DFT results

## amorphous SiO2 bearing 4.1 OH groups per square nanometer, Si atom (in a molecule with no bond to the surface; bonded to H and 3 N) of intact adsorbed SiH(NMe2)3, areal coverage of 0.69 per square nanometer
HSE06 ΔSCF on r²SCAN+rVV10 geometries results
remark: its lab check passed, but had no case like this; one small patch, and a learned potential made the glass; the surface is metastable, as it has a lower form
EB(Si 2p3/2) (adsorbate-free surface E_vac = 0, calibrated to one experimental line): 106.79 eV
Si 2p3/2 BE shift from the substrate signal: -2.12 eV

## NH2/H-terminated Si(100)-(2×1) (one of each per dimer, all NH2 on the same side of the dimer row), surface Si atom (bonded to N and Si, and to F and Cl of the adsorbate; 0.5 Å above the adsorbate-free surface's top heavy atom) beside reacted ClF3 (split into Cl (on Si) and 3 × F (on Si)), areal coverage of 0.85 per square nanometer
r²SCAN ΔSCF on r²SCAN+rVV10 geometries results
remark: other products may be lower
EB(Si 2p3/2) (adsorbate-free surface E_vac = 0, calibrated to one experimental line): 106.36 eV
Si 2p3/2 BE shift from the substrate signal: 3.11 eV
initial-state component of the Si 2p3/2 binding energy shift with respect to the substrate line: 1.69 eV
Si 2p3/2 final-state shift vs. the substrate line: 1.42 eV